First-principles data

* Na2VF6 in P-31m: BLYP (remark: doubtful: it includes the strain energy of another functional's geometry) energy relative to the P-3m1 structure -61.62 meV/atom
* tantalum nitride in I41md, #109, +1% equibiaxial strain in (001): SevenNet-0+D3(BJ) (machine-learned potential) energy relative to the unstrained cell 4.520 meV/atom, mean in-plane stress, positive in tension 6.635 GPa
* Al5InWO12 in P1, #1, -0.5% equibiaxial strain in (001): GGA-PBE (remark: doubtful) hole mass (harmonic mean over directions) 3.617 m_e
* CdZn2S3 in Imm2, #44, -0.5% equibiaxial strain in (100): PBE+D3(BJ) calculated band gap 1.57 eV
* chromium(III) telluride in R-3, #148, -0.5% equibiaxial strain in (11-20): GGA-PBEsol lattice constant a 6.748 Å, lattice constant c 17.83 Å, density 6.868 g/cm³, mean distance to the nearest neighbour 2.678 Å, shortest distance from Cr to its first shell of neighbours 2.673 Å, longest distance from Cr to its first shell of neighbours 3.042 Å; vs experimental value: unstrained Cr2Te3 (P-31c): density 7 g/cm³
* W2Se3Te, 2D sheet, in-plane ε_xx = ε_yy = +0.8%: RPBE (remark: doubtful) ionization energy 4.65 eV
* tin selenide, 2D sheet: LDA lowest optical phonon at the zone centre (negative if imaginary) 46.72 cm⁻¹
* RbLaS2 in R-3m, +2.4% biaxial strain in the (10-10) plane, other dimensions held: GGA-PBEsol energy relative to the unstrained cell 9.421 meV/atom, mean in-plane stress, positive in tension 1.994 GPa